Formula & Symmetry & Functional & Electronic permittivity by r2SCAN \\
\hline
orthorhombic KBr$_3$ & Pnma, #62 & r²SCAN & 3.81 \\